First-principles data

Within GGA-PBE, RuS2 (space group Pnnm) (remark: doubtful: it includes the strain energy of another functional's geometry) is found to have an energy relative to the pyrite structure of 28.09 meV/atom.